DFT results

According to vdW-DF, TeSe2 (C2) has an average volume per atom of 35 Å3/atom.
According to hybrid DFT (HSE06), Cs₂Al₂As₂S (C2/m) has a calculated smallest direct gap of 2.447 eV.
According to DFT-PBEsol, Nb2Ni (Fmmm) has an average volume per atom of 15 Å3/atom.
According to DFT-PBEsol, Al4PN3 (P-43m) has a longitudinal acoustic velocity (polycrystalline average) of 9.423 km/s, a S-wave velocity of the polycrystalline material of 5.247 km/s and an elastic Debye temperature θ_D of 747.1 K.